Computed values

## niobium (Im$\bar{3}$m), B$_{\mathrm{i}}$ diffusion
r2SCAN+rVV10 + harmonic transition-state theory on rescaled r2SCAN geometries and vibrations results
remark: the same calculation in r2SCAN missed its lab check on diffusivities
base-10 logarithm of the diffusivity D (m²/s) at 100 °C: -18.2
base-10 logarithm of the diffusivity D (m²/s) at 400 °C: -13.0
base-10 logarithm of the diffusivity D (m²/s) at 800 °C: -10.6
diffusion activation energy Q (from the slope of the Arrhenius plot at 400 °C): 0.86 eV
log10 of the diffusion pre-exponential factor D$_{0}$ (m²/s) at 400 °C: -6.6

## monolayer WSe$_{2}$ capped with amorphous HfO$_{2}$, W atom (bonded to 1 H at 1.69 Å and 5 Se at 2.51 to 2.54 Å; bonded to the added H; 3.1 Å into the monolayer WSe2 from the other interface) at a Se vacancy with added 2 H (charge 0; 2.0 Å into the monolayer WSe2 from the interface) in a stack
HSE06 ΔSCF on HSE06+D3(BJ) geometries results
remark: atoms' shifts narrowly missed their lab check; one small model of the interface
W 4f core-level shift relative to the same atom in the defect-free structure: -0.40 eV

## freestanding (100)-oriented antipolar Pbca Hf$_{0.5}$Zr$_{0.5}$O$_{2}$ thin film with a thickness of 6 cation layers, orientation given in the axes of a 10.0 × 5.2 × 5.1 Å cell, Hf planes alternating with Zr planes, both faces clean
r2SCAN on r2SCAN+rVV10 geometries results
remark: not checked against measurements; it may have no barrier to the lower form; only metastable
surface energy σ (mean of both faces): 1.99 J m-2
total energy relative to the bulk m-phase (P21/c): 588.6 meV per cation
magnitude of the vacuum-level step across the film: 0.00 eV

## beta-gallium(III) oxide, Sn$_{\mathrm{Ga}}$-Fe$_{\mathrm{Ga}}$ complex, charge +1, spin 5/2, on the Ga site with 6 O at a mean 2.00 Å and the Ga site with 6 O at a mean 2.00 Å, about C1 symmetry, nucleus: O with 2 Ga at 1.84 to 1.94 Å and 1 Fe at 1.96 Å, 1.96 Å from the atom with the most spin
PBEsol on HSE06 geometries results
isotropic ¹⁷O hyperfine constant A$_{iso}$: -12.9 MHz
anisotropic part b of the ¹⁷O hyperfine interaction (A∥ = a$_{iso}$ + 2b): -2.13 MHz
oxygen-17 quadrupole coupling constant (QCC): 4.11 MHz
spin density integrated over the atom's Voronoi cell: 0.178 electrons